We ran WC on the (100) face of Zr6MoRh [No. 139] (11.6 Å slab) and found that its N(E) within ~0.2 eV of E<sub>F</sub> is 1.156 states/eV per atom. When the (1 1 0) facet of Fe<sub>5</sub>O<sub>8</sub> [C2/m, monoclinic] (9.5 Å film) is calculated with DFT-PBEsol, the N(E) within ~0.2 eV of E<sub>F</sub> is 0.631 states/eV per atom, the spin polarization near the Fermi level is -85.78 % and the highest spin moment of any atom is 3.558 μB. When a slab cut parallel to the (10-11) plane of Y<sub>2</sub>C (about 9 Å thick, with Sc for the outermost Y) is calculated with DFT-HSE06, the N(E) within ~0.2 eV of E<sub>F</sub> is 0.569 states/eV per atom. When the (11-20) facet of GaZnTa<sub>4</sub>C<sub>2</sub> [P-6m2, hexagonal] (4.6 Å film) is calculated with HISS+SOC (remark: doubtful), the N(E) within ~0.2 eV of E<sub>F</sub> is 0.396 states/eV per atom. We ran DFT-PBEsol on Bi<sub>2</sub>Sn<sub>2</sub>Ca [R-3m, rhombohedral] and found that its N(E) within ~0.2 eV of E<sub>F</sub> is 0.097 states/eV per atom. When the (1 0 0) facet of Cu<sub>2</sub>NiSi [I-4m2, tetragonal] (7.2 Å film) is calculated with DFT-r2SCAN, the N(E) within ~0.2 eV of E<sub>F</sub> is 0.414 states/eV per atom. We ran DFT-HSE06 on the (0 1 0) facet of Ga<sub>3</sub>InAsSb<sub>3</sub> [Cm, monoclinic] (13.8 Å film) (remark: doubtful) and found that its N(E) within ~0.2 eV of E<sub>F</sub> is 0.330 states/eV per atom. We ran DFT-r2SCAN on the (0 1 0) facet of Ir<sub>3</sub>B<sub>2</sub> [Fdd2, orthorhombic] (6.0 Å film) and found that its N(E) within ~0.2 eV of E<sub>F</sub> is 0.733 states/eV per atom. When a slab cut parallel to the (001) plane of InAg<sub>5</sub>Au<sub>6</sub> (about 12 Å thick ({110} on the underlying tetragonal axes)) is calculated with WC (remark: doubtful), the N(E) within ~0.2 eV of E<sub>F</sub> is 0.312 states/eV per atom. When the (110) surface of Pt4Sn [I4/m] (8.9 Å film) is calculated with DFT-r2SCAN, the N(E) within ~0.2 eV of E<sub>F</sub> is 0.740 states/eV per atom. We ran DFT-PBEsol on the (1 0 0) facet of Ni<sub>3</sub>Pt<sub>4</sub>Co<sub>2</sub> [C2/m, monoclinic] (12.2 Å film) and found that its N(E) within ~0.2 eV of E<sub>F</sub> is 1.322 states/eV per atom, its spin polarization near the Fermi level is -64.20 % and its highest spin moment of any atom is 2.061 μB. When a slab cut parallel to the (001) plane of Al<sub>2</sub>GaCa (about 11 Å thick (on the ordered crystal's own axes), with Sn for the outermost Al) is calculated with v2-sregTM (remark: doubtful), the N(E) within ~0.2 eV of E<sub>F</sub> is 0.370 states/eV per atom. When Ni<sub>5</sub>Sc<sub>4</sub>Ca [P4/mmm, tetragonal] is calculated with DFT-PBEsol, the N(E) within ~0.2 eV of E<sub>F</sub> is 0.608 states/eV per atom. We ran v2-sregTM on the (1 1 0) facet of RhIr<sub>4</sub> [I4/m, tetragonal] (12.8 Å film) and found that its N(E) within ~0.2 eV of E<sub>F</sub> is 1.198 states/eV per atom. When SnVS<sub>2</sub>Se<sub>2</sub> [Pm, monoclinic] is calculated with rev-vdW-DF2, the N(E) within ~0.2 eV of E<sub>F</sub> is 0.456 states/eV per atom, the spin polarization near the Fermi level is 38.03 % and the highest spin moment of any atom is 0.684 μB. We ran vdW-DF2 on the (10-11) facet of Zn<sub>7</sub>Hf<sub>6</sub> [R-3m, rhombohedral] (4.4 Å film) and found that its N(E) within ~0.2 eV of E<sub>F</sub> is 0.883 states/eV per atom. When the (1 0 0) facet of PdCo<sub>2</sub>Ti<sub>2</sub> [P4/mbm, tetragonal] (6.7 Å film) is calculated with DFT-r2SCAN, the N(E) within ~0.2 eV of E<sub>F</sub> is 0.879 states/eV per atom. We ran DFT-r2SCAN on the (1 0 1) facet of AlTa<sub>2</sub> [I4/mcm, tetragonal] (17.8 Å film) and found that its N(E) within ~0.2 eV of E<sub>F</sub> is 0.639 states/eV per atom. We ran DFT-r2SCAN on CuThAsO [P4/nmm, tetragonal] and found that its N(E) within ~0.2 eV of E<sub>F</sub> is 0.033 states/eV per atom. We ran r2SCAN+SOC on the (1 0 1) facet of Tl<sub>2</sub>Pd [I4/mcm, tetragonal] (10.9 Å film) (remark: doubtful) and found that its N(E) within ~0.2 eV of E<sub>F</sub> is 0.484 states/eV per atom. We ran HSEsol+SOC on a slab cut parallel to the (10-10) plane of SnIn<sub>2</sub>Rh<sub>2</sub> (about 8 Å thick (on the ordered crystal's own axes), with Ga for the outermost In) and found that its N(E) within ~0.2 eV of E<sub>F</sub> is 0.357 states/eV per atom. When the (1 0 1) facet of AgAu<sub>4</sub>Mn [P4/mmm, tetragonal] (12.5 Å film) is calculated with DFT-PBEsol (remark: not the ground state), the N(E) within ~0.2 eV of E<sub>F</sub> is 0.374 states/eV per atom and the highest spin moment of any atom is 4.057 μB. We ran DFT-PBEsol on the (1 1 0) facet of CoFe<sub>6</sub> [I4/mmm, tetragonal] (7.9 Å film) and found that its N(E) within ~0.2 eV of E<sub>F</sub> is 1.032 states/eV per atom, its spin polarization near the Fermi level is -0.41 % and its highest spin moment of any atom is 2.734 μB. We ran DFT-r2SCAN on a free-standing 2D crystal of Nb<sub>2</sub>SnPtS<sub>8</sub> [Pm, monoclinic] (1 layer) and found that its N(E) within ~0.2 eV of E<sub>F</sub> is 0.332 states/eV per atom. When a free-standing 2D crystal of WOF<sub>3</sub> [Cmcm, orthorhombic] (1 layer) is calculated with r2SCAN+SOC, the N(E) within ~0.2 eV of E<sub>F</sub> is 0.619 states/eV per atom. We ran HSE12s on the (0 0 1) facet of VTaSi [Pnma, orthorhombic] (15.7 Å film) and found that its N(E) within ~0.2 eV of E<sub>F</sub> is 0.451 states/eV per atom. When a slab cut parallel to the (010) plane of NbZr<sub>3</sub>Hf (about 14 Å thick (on the ordered crystal's own axes), with Ti for the outermost Zr) is calculated with DFT-HSE06, the N(E) within ~0.2 eV of E<sub>F</sub> is 0.995 states/eV per atom. When Co<sub>3</sub>ZrSc<sub>2</sub> [P4/mmm, tetragonal] is calculated with DFT-r2SCAN, the N(E) within ~0.2 eV of E<sub>F</sub> is 0.377 states/eV per atom, the spin polarization near the Fermi level is 44.55 % and the highest spin moment of any atom is 1.221 μB. When a free-standing 2D crystal of ZrTe<sub>3</sub> [P2<sub>1</sub>/m, monoclinic] (1 layer) is calculated with SCAN+rVV10, the N(E) within ~0.2 eV of E<sub>F</sub> is 0.270 states/eV per atom. We ran DFT-r2SCAN on RhIrBaP<sub>2</sub> [I-4m2, tetragonal] and found that its N(E) within ~0.2 eV of E<sub>F</sub> is 0.501 states/eV per atom. When the (1 1 0) facet of VO<sub>2</sub> [Cmcm, orthorhombic] (14.0 Å film) is calculated with WC, the N(E) within ~0.2 eV of E<sub>F</sub> is 0.536 states/eV per atom, the spin polarization near the Fermi level is 99.99 % and the highest spin moment of any atom is 1.623 μB. When the (1 1 1) facet of AuCu3-type Al<sub>3</sub>U (12.2 Å film) is calculated with MS-PBEl (remark: not the ground state; doubtful), the N(E) within ~0.2 eV of E<sub>F</sub> is 1.651 states/eV per atom and the spin polarization near the Fermi level is 53.26 %.